Calculated properties

RbK5Cl6 (C2/m) (+0.75% biaxial strain in the (100) plane) was studied in PBEsol, where its computed minimum vertical band gap equals 5.002 eV. AlB2P3 (P3m1) (+1% uniaxial strain along [0001]) was studied in GLLB-SC, where its harmonic average of the effective mass of holes over crystal directions equals 0.379 m_e. ordered Sn0.5Si0.25Ge0.25O2 (Pmmm) (+1% uniaxial strain along [100], other dimensions held) was studied in rigid-ion Morse (force field), where its total energy per atom referenced to zero strain equals 1.464 meV per atom and its uniaxial stress (tension positive) equals 4.451 GPa. Measurements on Ge3N4 (P31c) find a bulk modulus of 178 GPa (α). Within PET-OMAD-S (machine-learned potential), α-Ge3N4 is found to have a bulk modulus K of 170 GPa. Within rigid-ion Morse (force field), MgCoO2 (R-3m) (at 8 GPa) is found to have a V/N of 9.1 Å³/atom. Within r2SCAN, NiSnN2 (P3m1) is found to have a ΔE_f of 0.37 eV per atom. Within PBEsol, InGaAl2P4 (Pm) (+0.75% uniaxial strain along [010]) is found to have a V/N of 21.6 Å³/atom. InGa4AlN6 (Cm) was studied in MS2, where its harmonic average of the effective mass of holes over crystal directions equals 0.489 m_e.